DFT results

We ran WC on a nanosheet of tungsten disulfide (WS2) (biaxially strained in plane by +1%) (remark: without LO-TO splitting) and found that its highest Γ-point phonon frequency is 429 1/cm.
Measurements on SiO2 (amorphous) find an electron mass of 0.5 m_e (film, tunnelling effective mass, thermally grown thin oxide, Fowler-Nordheim tunnelling). We ran GLLB-SC on beta-cristobalite silica in I-42d (+2.4% (100) biaxial strain) and found that its average electron effective mass is 0.61 m_0.
We ran hybrid DFT (HSE06) on UCuAs2 in P4/nmm (+1% (001) biaxial strain) and found that its calculated bandgap energy is 0.0 eV.
We ran PET-OMat-S (machine-learned potential) on W2Cu5Pt7Au2 in I-42m and found that its incompressibility is 201 GPa.
When Na2ScCrO4 in P2/m is calculated with hybrid DFT (HSE06), the E_f is -2.6 eV atom⁻¹.
When BaCu3Si in P4/nmm is calculated with DFT (r2SCAN), the E_f is -0.1 eV atom⁻¹.
We ran DFT (PBEsol) on Ti2ZrPd4Ge2Si2 in Immm and found that its DOS near EF (about ±0.4 eV) is 0.565 states/eV per atom.
We ran MACE-MPA-0 (machine-learned potential) on Ni2PdIn2 in P3m1 (lattice parameters set to Ni2CuIn2 values) and found that its incompressibility is 125 GPa.
We ran PET-MAD-S 1.6 (machine-learned potential) on CsKH2Cl4 in I422 and found that its incompressibility is 15 GPa.
We ran optPBE-vdW on ZrPt6Cu in P4/mmm (at 8 GPa) and found that its reflectivity at 589 nm is 60.46 %, its refractive index at 589 nm is 4.600, its 589 nm extinction coefficient is 3.895, its refractive index at 193 nm is 1.353 and its 193 nm extinction coefficient is 1.868.
We ran HSE06+D3(BJ) on C6H10INO2 in P-1 (at 2 GPa) (remark: doubtful) and found that its average electron effective mass is 3.16 m_0.
We ran r2SCAN-L on MgV2TaO6 in R3 and found that its net magnetization is 0.5 μB/atom.